{"formula": "anatase O2Ti", "case": "N_{O}–Al_{Ti} complex, charge +1, spin 1/2, about Cs symmetry, nucleus: O with 1 N at 1.33 Å and 2 Ti at 2.02 to 2.16 Å, 1.33 Å from the atom with the most spin", "xc": "HSE06", "¹⁷O Fermi contact term [MHz]": -32.3, "electron–nuclear dipolar coupling constant T for ¹⁷O (A∥ = A_iso + 2T) [MHz]": -52.8, "¹⁷O CQ [MHz]": -9.80, "η": 0.14, "site spin magnetisation (Voronoi-cell integration) [electrons]": 0.292, "atomic s spin population ρs (PAW sphere) [electrons]": 0.006}
{"formula": "Al4Sb3As", "sg": "P-43m", "case": "F on Sb's site, an ordered alloy, with the pure elements as reservoirs", "xc": "r2SCAN+rVV10 with HSE06 band edges", "remark": "not checked against measurements", "midgap formation energy [eV]": -2.09, "thermodynamically stable charge state at EF = E_VBM + Eg/2 [e]": 0.00}
{"formula": "gaseous Ti(OiPr)4", "case": "name: tetraisopropoxotitanium (TTIP)", "xc": "G0W0@ωB97X-D3(BJ)//ωB97X-D3(BJ)", "remark": "not checked against measurements", "EB of occupied level 19 (numbered from the HOMO, degenerate levels grouped) [eV]": 24.2, "EB of occupied level 20 (numbered from the HOMO, degenerate levels grouped) [eV]": 29.7}
{"formula": "an O vacancy holding one H in amorphous In2O3 (in cells of 150 atoms)", "case": "mean over sites", "xc": "HISS", "remark": "a learned potential made the glass; not checked against measurements", "reaction energy per H atom for vacancy filling by H2 gas (negative if favourable), vacancy charge 0 empty and +1 filled, EF at the conduction band minimum [eV]": -0.68, "reaction energy per H atom for vacancy filling by H2 gas (negative if favourable), vacancy charge +2 empty and +1 filled, EF at the conduction band minimum [eV]": 0.03}
{"formula": "α-cristobalite SiO2(101) with 4.9 NH2 per nm²", "case": "C atom (in CHO; bonded to H and O, and to N of the surface) of reacted CO (turned into CH2NO (with NH2 from the slab, on Si)), coverage 0.61 per nm²", "xc": "r2SCAN+rVV10", "remark": "one of several forms of this termination; the surface is metastable, as it has a lower form; other products may be lower", "bond distance R(C–H) [angstrom]": 1.10, "bond distance R(C–O) [angstrom]": 1.34, "bond length between adsorbate C and surface N [angstrom]": 1.26, "height h above the top non-H atom of the adsorbate-free slab [angstrom]": 0.9}
{"formula": "(100) LiF", "case": "ligand transfer F* + ZrCl4 → Cl* + ZrFCl3, which hands Cl to a top Li atom (originally bonded to 5 F), 1.18 nm² cell", "xc": "ωB97M-V//r2SCAN+rVV10", "remark": "not checked against measurements", "ΔE_ads before reaction (negative if bound) [eV]": -1.00, "energy change of reaction, separated reactants to products after desorption [eV]": 0.04}
{"formula": "reaction HfH(cyclo[CCHCHCHCH])Cl* → HfHCl* + cyclo[CCHCHCHCH]* on Hf/N-terminated HfN(100)", "xc": "RPBE//rev-vdW-DF2", "remark": "this method puts whole depositions too far uphill", "reaction energy relative to isolated adsorbed species, without coadsorbate interactions [eV]": 1.78}
{"formula": "one Mg adatom at the triangular-microfaceted B step of the Rh(111) surface", "xc": "transition-state theory on PBEsol", "remark": "the same calculation in r2SCAN+rVV10 missed its lab check on barriers; the prefactor is assumed, and may be tenfold off", "kex,down per path (T = 25 °C) [s⁻¹]": 0.053, "kex,down per path (T = 100 °C) [s⁻¹]": 30, "kex,down per path (T = 250 °C) [s⁻¹]": 41000, "kex,down per path (T = 400 °C) [s⁻¹]": 2.2e+06}
{"formula": "wurtzite-type Al0.67Sc0.33N(0001) capacitor with Ti-terminated TiN(111) electrodes at zero bias", "case": "8 cation planes thick, ordered alloy with zigzag chains of the rarer cation, rock-salt TiN strained to fit the film, single domain, with Mg in place of all the outermost cations at its top interface, polarized away from the top interface, at the interface that the polarization points toward", "xc": "r2SCAN+rVV10", "remark": "not checked against measurements; the electrode is strained by up to 5.6%", "vertical distance between the outermost film cations and the electrode's surface plane [angstrom]": 2.60, "buckling of the first electrode layer [angstrom]": 0.23, "net Bader charge on the half of the electrode adjacent to the interface [e/nm²]": -0.02, "average Bader charge per N atom in the film's outermost N layer [e]": -2.24, "greatest out-of-plane protrusion of the film's N atoms past its interfacial cation layer [angstrom]": -0.49}
{"formula": "AsIn", "case": "Mo_{In}, charge +1, 2 unpaired electrons, no free-carrier scattering, 1e20 defects/cm³, 300 K, relaxation-time approximation", "xc": "PBEsol (partly with r2SCAN force constants) + T-matrix and Boltzmann transport", "remark": "the same calculation in r2SCAN missed its lab check on dopants that give free carriers; the defect's scattering is probably a little low; leaves out scattering by the defect's spin or reorientation; the host's gap nearly or wholly closes in this functional", "phonon frequency at 50% cumulative lattice thermal conductivity [THz]": 0.92, "MFP below which phonons contribute 50% of the lattice thermal conductivity [nm]": 340}
{"formula": "zinc-blende SiGe", "sg": "F-43m", "case": "B on Ge's site next to P on Si's site, an ordered alloy, charge 0, C3v symmetry, local vibrational mode: the 2nd highest of 5", "xc": "RPBE at r2SCAN's lattice", "harmonic vibrational frequency (64-site supercell, single k-point) [cm⁻¹]": 549}
{"formula": "amorphous HfO2 with 6.7 OH groups/nm²", "case": "C atom (in C4H12HfN2; bonded to 3 H and N; one of 4 alike) of the adsorbed product of the step O-H* + O-Hf(NMe2)3* → (O)2Hf(NMe2)2* + HNMe2 (earlier: Hf(NMe2)4 binds at O-H and loses NMe2 as HNMe2), coverage 0.84 per nm²", "xc": "HSE06 ΔSCF on r2SCAN+rVV10 geometries", "remark": "not checked against measurements; one small patch, and a learned potential made the glass; the product may have lower forms", "C 1s CLS referenced to C bonded to 3 H and N in free Hf(NMe2)4, average of 8 like atoms [eV]": -1.27}